With HSE06, we obtain for S_i diffusion in sinoite (Si2N2O) (path: the lowest for long-range travel along one line, charge -2) (remark: not checked against measurements) a diffusion barrier of 0.94 eV, a volume of migration, defined as +∂Em/∂p of 0.6 Å^3, a ∂Em/∂ε_biax in the (001) plane, tensile strain positive of -30 meV/% and a dE_m/dε (uniaxial stress ∥ [100], tensile ε > 0) of 0 meV/%. Calculations on a freestanding 0.65-nm-diameter nanowire oriented along the [110] direction of Ta2Si in I4/mcm (18 atoms per unit cell, composition Ta12Si6) with r2SCAN (remark: magnetic here, unlike the bulk, perhaps spuriously) yield a Fermi-level density of states D(EF) after broadening (EF lying in the energy gap) of 0.0944 states/(eV atom). Calculations on MgZnO2 (Pmc21) with Ce replacing 6.25% of the Mg atoms, i.e. 1.3×10²¹ Ce atoms per cm³ (long-range-ordered alloy, regularly spaced neutral dopants, constrained to the pristine r2SCAN cell, no SO coupling) with TASK on r²SCAN geometries (remark: not checked against measurements) yield a mean energy of the second-lowest majority-spin Ce f level in the conduction band (above the valence band edge) of 4.75 eV, a bottom of the second-lowest majority-spin Ce f level in the conduction band (above the valence band edge) of 4.58 eV, a top of the second-lowest majority-spin Ce f level in the conduction band (above the valence band edge) of 4.78 eV, a filling of the second-lowest majority-spin Ce f level in the conduction band of 4.0 % and a share on Ce of the second-lowest majority-spin Ce f level in the conduction band of 69 %. With harmonic transition-state theory on RPBE//rev-vdW-DF2, we obtain for the conversion of adsorbed Cp to adsorbed CHCHCHCHCH on Pt(111) a log10 k_fwd (s⁻¹) at 200 °C of -2.5, a log10 k_fwd (s⁻¹) at 300 °C of 0.3, a log10 k_fwd (s⁻¹) at 400 °C of 2.2 and a log₁₀ of the backward rate constant kb (s⁻¹) at 300 °C of 3.9. Calculations on CH3CH adsorbed on Al/Cu-terminated η2-CuAl(001) (axes b < c < a) with rev-vdW-DF2 yield a d_min(C–Al), adsorbate C to surface Al of 2.05 Å, a longest C-H bond length in the adsorbate of 1.11 Å and a r(C–C) within the adsorbate of 1.53 Å. With r²SCAN+rVV10//rev-vdW-DF2, we obtain for the formation of CH3* and Br* from CH3Br* on the Mo/N-terminated β-Mo2N(001) slab (remark: not checked against measurements) a reaction energy at infinite separation of the adsorbed species of -2.22 eV. Calculations on a single Zr atom adsorbed at an A-type, square-microfaceted step of Al(111) with transition-state theory on r²SCAN+rVV10 (remark: this method missed its lab check on barriers; the adatom is metastable, as it's lower once it enters or rearranges the surface) yield a rate constant k(25 °C) per path for hops along the step's lower edge of 2e+07 s⁻¹, a rate constant k(100 °C) per path for hops along the step's lower edge of 2.1e+08 s⁻¹, a rate constant k(250 °C) per path for hops along the step's lower edge of 3.2e+09 s⁻¹ and a rate constant k(400 °C) per path for hops along the step's lower edge of 1.4e+10 s⁻¹. Calculations on a single Rh atom adsorbed at an A-type, square-microfaceted step of Zn(0001) with r²SCAN+rVV10 (remark: this method missed its lab check on barriers; the adatom is metastable, as it's lower once it enters or rearranges the surface; a lower route may have been missed; the adatom is partly embedded, or the surface buckles under it) yield a hopping activation energy along the base of the step of 0.239 eV. With HSE06, we obtain for Sb substituting for Ga (Sb_Ga) in zinc-blende GaP in F-43m (charge -1, spin 1/2, about C3v symmetry, nucleus: P with 4 Ga at 2.34 to 2.36 Å, 5.51 Å from the atom with the most spin, mean of 3 alike) a N↑ − N↓ in the atom's Voronoi cell of 0.010 electrons, a s-orbital spin population in the atom's PAW sphere of 0.002 electrons and a local p-channel spin population (PAW-sphere projection) of 0.004 electrons. With ωB97M-V//r²SCAN+rVV10, we obtain for GaEt3 adsorbed on bare β-Si3N4(0001) (coverage 0.67 per nm², intact) (remark: not checked against measurements; partly dissociated, with a bond stretched by over 18%; the surface is metastable, as it has a lower form; at best metastable, as a reacted form is lower in r2SCAN+rVV10) an adsorbate binding energy Eb (more negative = stronger binding) of -3.65 eV. With HSE06 + one-dimensional multiphonon theory, we obtain for a Si–H defect pair (Si_Ga–H_i) in wurtzite GaN (net magnetization 1 μB (q = +1), 0 μB (q = 0)) (remark: one charge is never the lowest (negative U); the pair isn't bound at some charges; from an extrapolated curve; such values missed their lab check badly, and real capture can be far faster) a direct multiphonon hole capture cross-section at 300 K, charge state 0 of 3.5e-15 cm², a direct multiphonon hole capture cross-section at 150 K, charge state 0 of 4.9e-15 cm², a direct multiphonon hole capture cross-section at 450 K, charge state 0 of 2.9e-15 cm², a hole trapping coefficient at 300 K via direct multiphonon emission, trap charge state 0 prior to capture of 3.5e-08 cm³/s and a thermal activation energy of σp near 300 K, hole capture by the defect in charge state 0 of -0.01 eV. Calculations on the elementary step Si2H6(ad) → SiH3SiH2(ad) + H(ad) on acac-modified Ru(0001) (ligand density 2.5 nm⁻²) (1.59 nm² cell, acac: acetylacetonate) with harmonic transition-state theory on r²SCAN+rVV10//rev-vdW-DF2 (remark: the same calculation in rev-vdW-DF2 missed its lab check on clean surfaces' barriers; any barrier to entering the layer is left out) yield a common logarithm of the reaction probability per surface collision from the gas phase at 300 °C, layer blocking not included of 0.0.